{"compound": "P42/nmc tetragonal ZrO2, Yb on 12.5% of cation sites, compensating O vacancies on 3.12% of O sites", "system": "stress-free, one quasi-random Zr28Yb4O62 cell", "method": "r2SCAN+rVV10", "mean Born charge of ytterbium [e]": 3.95, "mean Born charge of zirconium [e]": 5.39, "mean Born charge of oxygen [e]": -2.69}
{"compound": "Pca2₁ ZrO2 with 6.25% Yb on cation sites, compensated by vacancies on 1.56% of O sites", "system": "stress-free, one quasi-random Zr30Yb2O63 cell", "method": "r2SCAN+rVV10", "mean Born charge of ytterbium [e]": 3.90, "mean Born charge of zirconium [e]": 5.34, "mean Born charge of oxygen [e]": -2.67}
{"compound": "tetragonal (P42/nmc) Hf0.5Zr0.5O2 with Yb on 18.8% of the cation sites and compensating vacancies on 4.69% of the O sites", "system": "stress-free, one quasi-random Hf13Zr13Yb6O61 cell", "method": "r2SCAN+rVV10", "remark": "nearer to cubic than to tetragonal", "mean Born charge of ytterbium [e]": 3.90, "mean Born charge of hafnium [e]": 5.19, "mean Born charge of zirconium [e]": 5.33, "mean Born charge of oxygen [e]": -2.63}